Simulation summary

Within r2SCAN+rVV10, a C atom (bonded to H, 2 C and Mg; one of 6 alike) of intact adsorbed MgCp2 on a-SiO2 (4.1 OH/nm²) (coverage 0.69 × 10¹⁴ cm⁻²) (remark: one small patch, and a learned potential made the glass; the surface is metastable, as it has a lower form; partly dissociated, with a bond stretched by over 18%) is found to have a length of the C–H bond of 1.08 Å, a C–C bond length of 1.42 Å, a length of the C–Mg bond of 2.37 Å and a height above the topmost non-hydrogen atom of the adsorbate-free surface of -1.2 Å.